Task: estimate the PBEsol on HSE06 geometries result for the model's 2 O atoms bonded to three Al and one In in the amorphous Al2O3 in a stack of amorphous Al2O3 on amorphous In3GaZn2O8 (remark: atoms' shifts narrowly missed their lab check; one small model of the interface).
Answer: ⟨ΔE$_B$⟩ of O 1s (initial state, zero at the mean line inside the amorphous Al$_2$O$_3$) 0.52 eV, lowest initial-state shift ΔE$_B$ of the O 1s level relative to its mean in the interior of the amorphous Al$_2$O$_3$ 0.21 eV and upper end of the range of initial-state O 1s binding-energy shifts from the average line inside the a-Al$_2$O$_3$ 0.84 eV

Task: estimate the r2SCAN result for the 13 non-hydroxyl O atoms (those within 4 Å of the defect) at interstitial H (charge +1; as a hydroxyl; nearest metals Zn at 2.4 Å, Zn at 2.4 Å, Zn at 2.5 Å, Zn at 2.6 Å and In at 2.8 Å) in amorphous In-Zn oxide (In:Zn = 1:2) (remark: not checked against measurements; a learned potential made the glass; without the cell's charged background, about 0.2 eV higher per unit of positive charge).
Answer: initial-state ⟨E$_B$(defect) − E$_B$(no defect)⟩ for the O 1s level of the same atoms 0.10 eV

Task: estimate the r2SCAN result for the 25 non-hydroxyl O atoms (those within 4 Å of the defect) at an O vacancy with two H 2.7 and 4.2 Å away (charge +2; as one H on metal and a hydroxyl; the missing O was bonded to 3 Ga; the metals nearest to the vacant site are Ga at 2.0 Å, Ga at 2.1 Å, Ga at 2.4 Å, Ga at 2.8 Å and Ga at 3.4 Å) in amorphous ternary oxide containing gallium and zinc in a mole ratio of 5 to 1 (remark: not checked against measurements; a learned potential made the glass; without the cell's charged background, about 0.2 eV higher per unit of positive charge).
Answer: initial-state ⟨E$_B$(defect) − E$_B$(no defect)⟩ for the O 1s level of the same atoms 0.14 eV

Q: What does r2SCAN give for the 14 non-hydroxyl O atoms (those within 4 Å of the defect) at interstitial H (charge +1; as a hydroxyl; nearest metals Ga at 2.3 Å, Ga at 2.4 Å, In at 2.8 Å, Ga at 3.0 Å and Ga at 3.0 Å) in amorphous ternary oxide containing indium and gallium in a mole ratio of 1 to 2 (remark: not checked against measurements; a learned potential made the glass; without the cell's charged background, about 0.2 eV higher per unit of positive charge)?
A: The initial-state ⟨E$_B$(defect) − E$_B$(no defect)⟩ for the O 1s level of the same atoms is 0.15 eV.

Q: What does r2SCAN give for the 14 O atoms (those within 4 Å of the defect) at an O vacancy holding one H (charge -1; as H on metal; the missing O was bonded to 1 Ga and 2 Zn; nearest metals Zn at 1.3 Å, Zn at 2.0 Å, Ga at 2.7 Å, Ga at 3.2 Å and Ga at 3.4 Å) in amorphous Ga-Zn oxide (Ga:Zn = 1:2) (remark: not checked against measurements; a learned potential made the glass; metals trap two of the electrons, and in HSE06 such forms are almost never as stable as charge +1; without the cell's charged background, about 0.2 eV higher per unit of positive charge)?
A: The initial-state ⟨E$_B$(defect) − E$_B$(no defect)⟩ for the O 1s level of the same atoms is -0.17 eV.

Q: What does r2SCAN give for the 31 non-hydroxyl O atoms (those within 4 Å of the defect) at an O vacancy with two H 4.2 and 7.2 Å away (charge +2; as one H on metal and a hydroxyl; the missing O was bonded to 3 Ga; the metals nearest to the vacant site are Ga at 1.9 Å, Ga at 2.2 Å, Ga at 2.3 Å, Ga at 3.0 Å and Ga at 3.0 Å) in amorphous ternary oxide containing indium and gallium in a mole ratio of 1 to 5 (remark: not checked against measurements; a learned potential made the glass; without the cell's charged background, about 0.2 eV higher per unit of positive charge)?
A: The initial-state ⟨E$_B$(defect) − E$_B$(no defect)⟩ for the O 1s level of the same atoms is 0.06 eV.

Task: estimate the r2SCAN result for the 12 non-hydroxyl O atoms (those within 4 Å of the defect) at interstitial H (charge +1; as a hydroxyl; nearest metals Zn at 2.4 Å, Zn at 2.6 Å, Zn at 2.8 Å, Ga at 2.9 Å and In at 3.0 Å) in amorphous In-Ga-Zn oxide (In:Ga:Zn = 1:1:2) (remark: not checked against measurements; a learned potential made the glass; includes a lasting rearrangement of the glass; without the cell's charged background, about 0.2 eV higher per unit of positive charge).
Answer: initial-state ⟨E$_B$(defect) − E$_B$(no defect)⟩ for the O 1s level of the same atoms 0.03 eV

Q: What does r2SCAN give for the 13 O atoms (those within 4 Å of the defect) at interstitial H (charge -1; as H on metal; nearest metals Ga at 1.6 Å, Zn at 2.3 Å, Zn at 2.4 Å, Ga at 2.7 Å and Zn at 3.1 Å) in a-InGaZnO (In:Ga:Zn = 1:3:2) (remark: not checked against measurements; a learned potential made the glass; usually not the lowest form at this charge; without the cell's charged background, about 0.2 eV higher per unit of positive charge)?
A: The initial-state ⟨E$_B$(defect) − E$_B$(no defect)⟩ for the O 1s level of the same atoms is -0.15 eV.

Q: What does r2SCAN give for the 16 non-hydroxyl O atoms (those within 4 Å of the defect) at an O vacancy holding two H (charge +2; as one H on metal and a hydroxyl; the missing O was bonded to 2 In and 2 Ga; nearest metals Ga at 1.9 Å, In at 2.2 Å, In at 2.3 Å, Ga at 3.3 Å and Ga at 3.5 Å) in amorphous ternary oxide containing indium and gallium in a mole ratio of 2 to 1 (remark: not checked against measurements; a learned potential made the glass; without the cell's charged background, about 0.2 eV higher per unit of positive charge)?
A: The initial-state ⟨E$_B$(defect) − E$_B$(no defect)⟩ for the O 1s level of the same atoms is 0.15 eV.

Task: estimate the r2SCAN result for the 12 O atoms (those within 4 Å of the defect) at interstitial H (charge -1; as H on metal; nearest metals Zn at 1.5 Å, Zn at 1.8 Å, Zn at 1.9 Å, Zn at 2.9 Å and Zn at 3.4 Å) in amorphous In-Ga-Zn oxide (In:Ga:Zn = 2:1:3) (remark: not checked against measurements; a learned potential made the glass; usually not the lowest form at this charge; includes a lasting rearrangement of the glass; without the cell's charged background, about 0.2 eV higher per unit of positive charge).
Answer: initial-state ⟨E$_B$(defect) − E$_B$(no defect)⟩ for the O 1s level of the same atoms -0.09 eV

Q: What does r2SCAN give for the 14 O atoms (those within 4 Å of the defect) at an O vacancy holding one H (charge +1; as H on metal; the missing O was bonded to 2 Ga and 1 Zn; nearest metals Ga at 1.7 Å, Zn at 1.8 Å, Ga at 3.0 Å, Zn at 3.3 Å and Ga at 3.5 Å) in amorphous ternary oxide containing gallium and zinc in a mole ratio of 2 to 1 (remark: not checked against measurements; a learned potential made the glass; without the cell's charged background, about 0.2 eV higher per unit of positive charge)?
A: The initial-state ⟨E$_B$(defect) − E$_B$(no defect)⟩ for the O 1s level of the same atoms is -0.04 eV.

Q: What does r2SCAN give for the 10 O atoms (those within 4 Å of the defect) at interstitial H (charge -1; as H on metal; nearest metals Zn at 1.6 Å, Zn at 1.7 Å, Ga at 3.3 Å, Zn at 3.4 Å and Zn at 3.5 Å) in amorphous Ga-Zn oxide (Ga:Zn = 1:5) (remark: not checked against measurements; a learned potential made the glass; usually not the lowest form at this charge; includes a lasting rearrangement of the glass; without the cell's charged background, about 0.2 eV higher per unit of positive charge)?
A: The initial-state ⟨E$_B$(defect) − E$_B$(no defect)⟩ for the O 1s level of the same atoms is 0.09 eV.